First-principles data

YTiInGa [F-43m], with the lattice vectors of YScInGa / SOGGA / calculated band gap 0.00 eV